Computed values

Q: What does r2SCAN+rVV10 give for Hf adatom at a close-packed Pt(100) step (remark: the adatom is metastable, as it's lower once it enters or rearranges the surface; the program warned about an electronic state)?
A: The energy at the lower step edge relative to the terrace is -0.527 eV.

Q: What does r2SCAN+rVV10 give for an isolated Fe adatom at the B-type step (triangular microfacet) on Rh(111) (remark: the slab's magnetism may be an artefact)?
A: The energy at the lower step edge relative to the terrace is -0.790 eV.

Task: estimate the GGA-PBEsol result for a single Mg adatom at an A step (with a square microfacet) of Cu(111).
Answer: energy at the lower step edge relative to the terrace -0.502 eV

Task: estimate the RPBE result for a single Pt adatom at a close-packed step of Ag(100) (remark: the adatom is metastable, as it's lower once it enters or rearranges the surface).
Answer: energy at the lower step edge relative to the terrace -0.262 eV

Task: estimate the RPBE result for a single Mn adatom at an A step (with a square microfacet) of Al(111) (remark: the adatom is metastable, as it's lower once it enters or rearranges the surface).
Answer: energy at the lower step edge relative to the terrace -0.898 eV

Q: What does RPBE give for a single Ni adatom at a B step (with a triangular microfacet) of Co(0001)?
A: The energy at the lower step edge relative to the terrace is -0.580 eV.

Q: What does RPBE give for a single Mo atom adsorbed at an A-type, square-microfaceted step of Os(0001)?
A: The energy at the lower step edge relative to the terrace is -1.292 eV.